The (512) surface plane of orthorhombic ordered In₀.₂Ga₀.₈Sb (Imm2) was studied in r2SCAN, where its surface energy equals 0.53 J m⁻².

Within r2SCAN, TlSi17Sb (P3m1) (remark: without spin-orbit coupling) is found to have a theoretical VBM–CBM gap of 0.05 eV.

Within HSE06, orthorhombic GaF₃ (Cmcm) is found to have a theoretical smallest valence-to-conduction band separation at the same k-point of 7.73 eV. Experimentally, GaF3 (rhombohedral, R-3c) has a band gap of 9.6 eV.

ThScAl (P4mm) was studied in r2SCAN, where its V/N equals 23.7 Å3/atom.

The (001) surface plane of tetragonal W₂Pt₅Cu₂ (I4/mmm) was studied in r2SCAN, where its surface energy equals 1.80 J m⁻².

tetragonal ZrGaAl₂ (P4/mmm) was studied in PBEsol, where its magnetization M equals 0.00 μ_B/atom.

Within HSE06, monoclinic MgAu₂I₄ (P2/m) is found to have a theoretical smallest valence-to-conduction band separation at the same k-point of 3.44 eV.

tetragonal Sc₉GaN₉ (P4/mmm) was studied in r2SCAN (remark: the magnetic order is undecided), where its largest local moment equals 0.07 Bohr magnetons, its μ_0M_s equals 0.01 T and its absolute DOS spin polarization at EF equals 15 %.

Within LDA, hexagonal Nb₄AuC₃ (P6₃/mmc) is found to have a V/N of 12.6 Å3/atom.

The (11-24) surface of CoMoN2 (P63/mmc) was studied in r2SCAN, where its surface energy equals 2.18 J m⁻².

Within optB86b-vdW, monoclinic Sr₃As₂S₆ (C2/c) is found to have a V/N of 25.6 Å3/atom.

Within PBEsol, monoclinic Ni₄GaGe₃ (Pm) is found to have a bulk modulus of 155 GPa.

orthorhombic Ca₃Sn₂O₇ (Cmc2₁) was studied in HSE06, where its theoretical VBM–CBM gap equals 4.53 eV.

Within r2SCAN, the V_O[0] defect in tetragonal AlAsO₄ (P4̄2₁m) (in the oxygen-rich limit) is found to have a formation energy E_f of 3.82 eV.

Tm3Bi13O24 (R3) (element: O, temperature: 1200, vacancies: 2) was studied in PET-OMat, by classical dynamics, where its log₁₀ of the oxygen self-diffusion coefficient (or its upper limit) from molecular dynamics with a universal machine-learning potential at 1200 K with 2% of O sites vacant equals -5.11 cm²/s, its log₁₀ O-ion conductivity (or upper bound) at 1200 K with 2% O vacancies from MD with a universal interatomic potential equals 0.29 S/cm and its activation energy for O diffusion with 2% O vacancies from MD with a universal potential equals 0.51 eV.

trigonal RbAlGeO₄ (P31c) (ion: Cu, by: interstitial, directions: 1) was studied in r2SCAN (on a learned potential's structures, which DFT didn't relax again where its forces were small, with any size correction from that potential's own relaxations) (remark: here with no correction for the supercell's size), where its Em (Cu_i, lowest-barrier path) equals 1.08 eV.